Q: What does r2SCAN+rVV10 give for Li2UBr6 (space group P-31c)?
A: The absolute value of the spin moment μ$_S$ at the U site (SOC included) is 1.84 μ_B and the net spin moment with SOC is 1.90 μB per formula unit.

Task: estimate the r2SCAN result for a neutral Pt monovacancy in PtAu intermetallic (space group #164) (Pt-rich) (remark: ends as Au on Pt's site beside a vacancy of Au).
Answer: ΔE$_f$ 0.37 eV

Task: estimate the r2SCAN result for NbPtB (niobium platinum boride) (space group #63).
Answer: EFG tensor eigenvalue V$_{zz}$ for Pt -10.7 ×10²¹ V/m² and η of the EFG at Pt 0.23

Q: What does r2SCAN give for La$_2$Pd$_3$AuGa$_4$ intermetallic (space group #115)?
A: The EFG tensor eigenvalue V$_{zz}$ for Au is 5.16 ×10²¹ V/m² and the η of the EFG at Au is 0.00.

Task: estimate the r2SCAN result for B20 RuGe.
Answer: rms vibrational amplitude of ruthenium along a single axis at T = 0 K 0.032 Å and rms vibrational amplitude of germanium along a single axis at T = 0 K 0.037 Å

Q: What does r2SCAN + SOC give for CsFe(SO$_4$)$_2$ (space group #147)?
A: The iron orbital moment m$_{orb}$ for the [1 0.02 0.02] spin direction is 0.015 μ_B and the iron orbital moment m$_{orb}$ for the [0.48 1 0.10] spin direction is 0.015 μ_B.

Q: What does r2SCAN+U give for YMn3(BO3)4 (space group R3)?
A: The root mean square atomic displacement (Y, ∥ c, 298 K) is 0.071 Å, the rms displacement of Y perpendicular to c at 298 K is 0.073 Å, the root mean square atomic displacement (Mn, ∥ c, 298 K) is 0.067 Å, the rms displacement of Mn perpendicular to c at 298 K is 0.064 Å, the root mean square atomic displacement (B, ∥ c, 298 K) is 0.085 Å and the rms displacement of B perpendicular to c at 298 K is 0.068 Å.

Task: estimate the r2SCAN result for MnCo intermetallic (space group #129).
Answer: computed band gap E$_g$ 0.00 eV

Q: What does r2SCAN + SOC give for MgMnO$_2$ (magnesium manganese oxide) (space group #166)?
A: The manganese orbital moment m$_{orb}$ for the [0.50 1 −0.32] spin direction is 0.002 μ_B and the manganese orbital moment m$_{orb}$ for the [0.50 1 0.09] spin direction is 0.002 μ_B.

Task: estimate the HSE06 result for CeH2Cl (space group P-3m1).
Answer: computed band gap E$_g$ 3.02 eV

Q: What does r2SCAN + SOC give for CsCaMnBr$_5$ (cesium calcium manganese bromide) (space group #15)?
A: The manganese orbital moment m$_{orb}$ for the [1 0 0.07] spin direction is 0.014 μ_B and the m$_{orb}$(Mn) for M ∥ b is 0.013 μ_B.

Q: What does r2SCAN+rVV10 with HSE06 band edges give for Im-3m Nb(100) on Fm-3m PbS(100) (remark: this method failed a lab check: a barrier's change between two metals on one substrate)?
A: The n-type Schottky barrier is -0.04 eV.